| crystal | case | theory | remark | result |
|---|---|---|---|---|
| amorphous In-Ga oxide (In:Ga = 1:5) | Ga atom (with a share of the trapped electrons; neighbours O at 1.88, 1.89 and 1.96 Å; nearest metal Ga at 2.41 Å; 2.7 Å from the defect) at interstitial H (charge -1; as a hydroxyl; nearest metals Ga at 2.3 Å, Ga at 2.5 Å, Ga at 2.6 Å, Ga at 2.7 Å and Ga at 2.7 Å) | DFT (r2SCAN) | such values missed their lab check; a learned potential made the glass; metals trap two of the electrons, and in HSE06 such forms are almost never as stable as charge +1; includes a lasting rearrangement of the glass | quadrupole interaction constant C_Q of the ⁷¹Ga nucleus -30.6 MHz; electric field gradient asymmetry parameter 0.26 |
| amorphous 2:1:3 indium-gallium-zinc oxide | Ga atom (bonded to 4 O; 3.82 Å from the defect) at an O vacancy holding one H (charge +1; as H on metal; the missing O was bonded to 1 In and 2 Zn; nearest metals Zn at 1.8 Å, In at 2.0 Å, Zn at 2.6 Å, Zn at 3.4 Å and Zn at 3.4 Å) | LAK on r²SCAN geometries | such values missed their lab check; a learned potential made the glass | quadrupole interaction constant C_Q of the ⁷¹Ga nucleus -11.7 MHz |
| reduced-density amorphous InGaZnO4 (ρ = 5.24 g cm⁻³) | Ga atom (with a share of the trapped electrons; neighbours O at 1.90, 1.91 and 1.96 Å; nearest metal Zn at 2.47 Å; 1.47 Å from the defect) at an O vacancy holding one H (charge -1; as H on metal; the missing O was bonded to 1 In, 1 Ga and 1 Zn; nearest metals Ga at 1.5 Å, Zn at 1.7 Å, In at 2.3 Å, Zn at 3.0 Å and Zn at 3.3 Å) | DFT (r2SCAN) | such values missed their lab check; a learned potential made the glass; it may ionize in a larger cell; metals trap two of the electrons, and in HSE06 such forms are almost never as stable as charge +1; the sign means little, as η is near 1 | quadrupole interaction constant C_Q of the ⁷¹Ga nucleus 26.3 MHz; electric field gradient asymmetry parameter 0.93 |
| non-crystalline Ga-Zn oxide of metal composition Ga:Zn = 2:1 | Ga atom (with a share of the trapped electrons; neighbours O at 1.91, 1.91, 2.04 and 2.28 Å; nearest metal Ga at 2.46 Å; 4.2 Å from the defect) at interstitial H (charge -1; as a hydroxyl; nearest metals Zn at 2.4 Å, Ga at 2.4 Å, Ga at 2.4 Å, Zn at 2.5 Å and Ga at 2.6 Å) | LAK on r²SCAN geometries | such values missed their lab check; a learned potential made the glass; metals trap two of the electrons; includes a lasting rearrangement of the glass | quadrupole interaction constant C_Q of the ⁷¹Ga nucleus -26.0 MHz; electric field gradient asymmetry parameter 0.50 |
| non-crystalline Ga-Zn oxide of metal composition Ga:Zn = 5:1 | Ga atom (bonded to 5 O; 2.34 Å from the defect) at interstitial H (charge +1; as a hydroxyl; nearest metals Ga at 2.3 Å, Ga at 2.4 Å, Ga at 2.5 Å, Ga at 2.6 Å and Ga at 3.4 Å) | LAK on r²SCAN geometries | such values missed their lab check; a learned potential made the glass; includes a lasting rearrangement of the glass | quadrupole interaction constant C_Q of the ⁷¹Ga nucleus -14.1 MHz |
| amorphous In-Ga oxide (In:Ga = 1:1) | Ga atom (bonded to 4 O; 2.99 Å from the defect) at interstitial H (charge -1; as H on metal; nearest metals Ga at 1.7 Å, In at 1.9 Å, Ga at 2.9 Å, Ga at 3.0 Å and In at 3.5 Å) | HSE06 on r²SCAN geometries | such values missed their lab check; a learned potential made the glass; usually not the lowest form at this charge | quadrupole interaction constant C_Q of the ⁷¹Ga nucleus 25.0 MHz |
| amorphous 3:2:1 indium-gallium-zinc oxide | Ga atom (bonded to 4 O at 1.84 to 1.93 Å), melt-quench model no. 8, without defects | HSE06 on r²SCAN geometries | such values missed their lab check; a learned potential made the glass | quadrupole interaction constant C_Q of the ⁷¹Ga nucleus 8.6 MHz |
| amorphous In-Ga-Zn oxide (In:Ga:Zn = 1:1:2) | Ga atom (with a share of the trapped electrons; neighbours O at 1.87, 1.93 and 2.00 Å; nearest metal In at 2.74 Å; 2.22 Å from the defect) at an O vacancy holding one H (charge -1; as H on metal; the missing O was bonded to 1 In, 1 Ga and 2 Zn; nearest metals In at 2.0 Å, Zn at 2.0 Å, Zn at 2.1 Å, Ga at 2.2 Å and Zn at 3.4 Å) | LAK on r²SCAN geometries | such values missed their lab check; a learned potential made the glass; metals trap two of the electrons, and in HSE06 such forms are almost never as stable as charge +1 | quadrupole interaction constant C_Q of the ⁷¹Ga nucleus 28.3 MHz; electric field gradient asymmetry parameter 0.48 |
| non-crystalline Ga-Zn oxide of metal composition Ga:Zn = 1:2 | Ga atom (bonded to 4 O; 3.17 Å from the defect) at interstitial H (charge -1; as a hydroxyl; nearest metals Zn at 2.4 Å, Zn at 2.5 Å, Ga at 2.6 Å, Zn at 2.7 Å and Ga at 3.2 Å) | HSE06 on r²SCAN geometries | such values missed their lab check; a learned potential made the glass; the structure isn't a minimum in HSE06; metals trap two of the electrons, and in HSE06 such forms are almost never as stable as charge +1; includes a lasting rearrangement of the glass | quadrupole interaction constant C_Q of the ⁷¹Ga nucleus 9.6 MHz |
| amorphous 1:4:1 indium-gallium-zinc oxide | Ga atom (bonded to 4 O; 3.75 Å from the defect) at interstitial H (charge -1; as a hydroxyl; nearest metals Ga at 2.4 Å, Zn at 2.5 Å, Ga at 2.8 Å, In at 2.8 Å and Zn at 3.0 Å) | LAK on r²SCAN geometries | such values missed their lab check; a learned potential made the glass; metals trap two of the electrons, and in HSE06 such forms are almost never as stable as charge +1 | quadrupole interaction constant C_Q of the ⁷¹Ga nucleus 27.4 MHz |
| amorphous 1:3:2 indium-gallium-zinc oxide | Ga atom (bonded to 4 O at 1.79 to 1.86 Å), melt-quench model no. 8, without defects | HSE06 on r²SCAN geometries | such values missed their lab check; a learned potential made the glass | quadrupole interaction constant C_Q of the ⁷¹Ga nucleus -15.2 MHz |
| amorphous In-Ga-Zn oxide (In:Ga:Zn = 1:2:1) | Ga atom (bonded to 4 O; 2.45 Å from the defect) at interstitial H (charge +1; as a hydroxyl; nearest metals Ga at 2.4 Å, Ga at 2.5 Å, In at 2.6 Å, Ga at 2.7 Å and In at 3.0 Å) | HSE06 on r²SCAN geometries | such values missed their lab check; a learned potential made the glass | quadrupole interaction constant C_Q of the ⁷¹Ga nucleus 31.7 MHz |
| non-crystalline Ga-Zn oxide of metal composition Ga:Zn = 1:5 | Ga atom (bonded to 4 O; 3.04 Å from the defect) at an O vacancy holding one H (charge +1; as H on metal; the missing O was bonded to 1 Ga and 3 Zn; nearest metals Zn at 1.7 Å, Zn at 2.1 Å, Zn at 2.2 Å, Ga at 3.0 Å and Zn at 3.4 Å) | LAK on r²SCAN geometries | such values missed their lab check; a learned potential made the glass | quadrupole interaction constant C_Q of the ⁷¹Ga nucleus 24.7 MHz |
| amorphous In-Ga oxide (In:Ga = 1:2) | Ga atom (bonded to 5 O; 3.61 Å from the defect) at an O vacancy (charge 0; the missing O was bonded to 2 In and 1 Ga; nearest metals In at 1.8 Å, Ga at 1.8 Å, In at 2.5 Å, Ga at 3.6 Å and Ga at 3.6 Å) | LAK on r²SCAN geometries | such values missed their lab check; a learned potential made the glass | quadrupole interaction constant C_Q of the ⁷¹Ga nucleus 6.3 MHz |
| non-crystalline In-Ga oxide of metal composition In:Ga = 3:1 | Ga atom (bonded to 5 O; 3.25 Å from the defect) at interstitial H (charge -1; as H on metal; nearest metals In at 1.9 Å, In at 1.9 Å, In at 2.4 Å, In at 3.1 Å and In at 3.2 Å) | HSE06 on r²SCAN geometries | such values missed their lab check; a learned potential made the glass; usually not the lowest form at this charge | quadrupole interaction constant C_Q of the ⁷¹Ga nucleus -14.3 MHz |
| amorphous 2:3:1 indium-gallium-zinc oxide | Ga atom (bonded to 4 O at 1.80 to 1.92 Å) (the higher in coupling of 2 such), melt-quench model no. 3, without defects | HSE06 on r²SCAN geometries | such values missed their lab check; a learned potential made the glass | quadrupole interaction constant C_Q of the ⁷¹Ga nucleus 23.3 MHz |
| glassy Ga2O3 | Ga atom (bonded to 5 O; 3.93 Å from the defect) at interstitial H (charge -1; as H on metal; nearest metals Ga at 1.6 Å, Ga at 2.8 Å, Ga at 2.9 Å, Ga at 3.0 Å and Ga at 3.2 Å) | DFT (r2SCAN) | such values missed their lab check; a learned potential made the glass; usually not the lowest form at this charge | quadrupole interaction constant C_Q of the ⁷¹Ga nucleus 16.3 MHz; electric field gradient asymmetry parameter 0.67 |
| amorphous In-Ga-Zn oxide (In:Ga:Zn = 1:3:6) | Ga atom (bonded to 4 O; 2.67 Å from the defect) at interstitial H (charge -1; as H on metal; nearest metals Zn at 1.6 Å, In at 2.2 Å, Zn at 2.6 Å, Ga at 2.7 Å and Ga at 3.1 Å) | LAK on r²SCAN geometries | such values missed their lab check; a learned potential made the glass; usually not the lowest form at this charge; includes a lasting rearrangement of the glass | quadrupole interaction constant C_Q of the ⁷¹Ga nucleus -13.6 MHz |
| non-crystalline Ga-Zn oxide of metal composition Ga:Zn = 1:1 | Ga atom (bonded to 5 O; 3.75 Å from the defect) at an O vacancy with one H 2.5 Å away (charge -1; as H on metal; the missing O was bonded to 1 Ga and 2 Zn; the metals nearest to the vacant site are Ga at 1.6 Å, Zn at 1.7 Å, Zn at 2.2 Å, Ga at 2.9 Å and Ga at 3.3 Å) | DFT (r2SCAN) | such values missed their lab check; a learned potential made the glass; metals trap two of the electrons | quadrupole interaction constant C_Q of the ⁷¹Ga nucleus -19.8 MHz; electric field gradient asymmetry parameter 0.77 |
| amorphous 4:1:1 indium-gallium-zinc oxide | Ga atom (bonded to 4 O at 1.79 to 1.92 Å), melt-quench model no. 6, without defects | DFT (r2SCAN) | such values missed their lab check; a learned potential made the glass; the sign means little, as η is near 1 | quadrupole interaction constant C_Q of the ⁷¹Ga nucleus -19.3 MHz; electric field gradient asymmetry parameter 1 |
| amorphous 2:1:2 indium-gallium-zinc oxide | Ga atom (bonded to 4 O at 1.80 to 1.98 Å), melt-quench model no. 6, without defects | DFT (r2SCAN) | such values missed their lab check; a learned potential made the glass | quadrupole interaction constant C_Q of the ⁷¹Ga nucleus 28.7 MHz; electric field gradient asymmetry parameter 0.59 |